We ran mBEEF on Tl2Al2Se3S in Pm and found that its strong-absorption edge at α = 10 × 10⁴ cm⁻¹ is 3.297 eV, its power reflection coefficient at 589 nm is 19.43 %, its refractive index n (λ = 589 nm) is 2.576, its imaginary part of the refractive index at 589 nm is 0.000 and its imaginary part of the refractive index at 193 nm is 1.726.
When trigonal SrBi2O6 in P-31m is calculated with MS1, the strong-absorption edge at α = 10 × 10⁴ cm⁻¹ is 2.602 eV, the power reflection coefficient at 589 nm is 17.69 %, the refractive index n (λ = 589 nm) is 2.444, the imaginary part of the refractive index at 589 nm is 0.126, the refractive index n (λ = 193 nm) is 2.067 and the imaginary part of the refractive index at 193 nm is 0.720.
We ran revTPSS on Cs5AuO2Te in P4/mmm and found that its strong-absorption edge at α = 10 × 10⁴ cm⁻¹ is 2.797 eV, its power reflection coefficient at 589 nm is 13.81 %, its refractive index n (λ = 589 nm) is 2.181, its imaginary part of the refractive index at 589 nm is 0.053, its refractive index n (λ = 193 nm) is 1.455 and its imaginary part of the refractive index at 193 nm is 0.974.
We ran DFT-PBEsol on monoclinic In3Al2PSb4 in C2 and found that its strong-absorption edge at α = 10 × 10⁴ cm⁻¹ is 1.567 eV, its power reflection coefficient at 589 nm is 44.14 %, its refractive index n (λ = 589 nm) is 4.067, its imaginary part of the refractive index at 589 nm is 1.856, its refractive index n (λ = 193 nm) is 0.746 and its imaginary part of the refractive index at 193 nm is 2.151.
When BaAgPO4 in P-42c is calculated with DFT-PBEsol, the strong-absorption edge at α = 10 × 10⁴ cm⁻¹ is 5.436 eV, the power reflection coefficient at 589 nm is 8.067 %, the refractive index n (λ = 589 nm) is 1.793, the imaginary part of the refractive index at 589 nm is 0.000, the refractive index n (λ = 193 nm) is 2.143 and the imaginary part of the refractive index at 193 nm is 0.594.
We ran TASK on orthorhombic IrAsTe in Pca2_1 (-0.75% uniaxial deformation along [010]) and found that its strong-absorption edge at α = 10 × 10⁴ cm⁻¹ is 2.195 eV, its power reflection coefficient at 589 nm is 43.87 %, its refractive index n (λ = 589 nm) is 4.908, its imaginary part of the refractive index at 589 nm is 0.263, its refractive index n (λ = 193 nm) is 1.996 and its imaginary part of the refractive index at 193 nm is 2.623.
We ran DFT (LDA) on cubic GeF4 in I-43m and found that its strong-absorption edge at α = 10 × 10⁴ cm⁻¹ is 5.512 eV, its power reflection coefficient at 589 nm is 4.252 %, its refractive index n (λ = 589 nm) is 1.520, its imaginary part of the refractive index at 589 nm is 0.000, its refractive index n (λ = 193 nm) is 1.706 and its imaginary part of the refractive index at 193 nm is 0.319.
When monoclinic Sc2AlNbO7 in Cm is calculated with DFT-r2SCAN, the strong-absorption edge at α = 10 × 10⁴ cm⁻¹ is 4.887 eV, the power reflection coefficient at 589 nm is 11.48 %, the refractive index n (λ = 589 nm) is 2.025, the imaginary part of the refractive index at 589 nm is 0.000, the refractive index n (λ = 193 nm) is 2.400 and the imaginary part of the refractive index at 193 nm is 0.946.
When tetragonal NaGaTe2 in P-4m2 (biaxially strained by -1% in the (001) plane) is calculated with DFT-r2SCAN, the strong-absorption edge at α = 10 × 10⁴ cm⁻¹ is 2.639 eV, the power reflection coefficient at 589 nm is 22.26 %, the refractive index n (λ = 589 nm) is 2.780, the imaginary part of the refractive index at 589 nm is 0.117, the refractive index n (λ = 193 nm) is 1.756 and the imaginary part of the refractive index at 193 nm is 2.145.
When monoclinic KCN in Cc (at 1 GPa) is calculated with DD-PBE0, the strong-absorption edge at α = 10 × 10⁴ cm⁻¹ is 10.54 eV, the power reflection coefficient at 589 nm is 3.186 %, the refractive index n (λ = 589 nm) is 1.435, the imaginary part of the refractive index at 589 nm is 0.000, the refractive index n (λ = 193 nm) is 1.506 and the imaginary part of the refractive index at 193 nm is 0.000. In experiments on KCN (cubic, Fm-3m) at ambient pressure, the refractive index is 1.41 (at 589 nm).
When Zn5HgSiO8 in Immm is calculated with DFT-HSE06, the strong-absorption edge at α = 10 × 10⁴ cm⁻¹ is 4.082 eV, the power reflection coefficient at 589 nm is 12.39 %, the refractive index n (λ = 589 nm) is 2.087, the imaginary part of the refractive index at 589 nm is 0.007, the refractive index n (λ = 193 nm) is 1.942 and the imaginary part of the refractive index at 193 nm is 0.596.
We ran revPBE0 on rhombohedral Tl3SO3F3 in R3 and found that its strong-absorption edge at α = 10 × 10⁴ cm⁻¹ is 3.914 eV, its power reflection coefficient at 589 nm is 7.829 %, its refractive index n (λ = 589 nm) is 1.777, its imaginary part of the refractive index at 589 nm is 0.000, its refractive index n (λ = 193 nm) is 2.127 and its imaginary part of the refractive index at 193 nm is 0.967.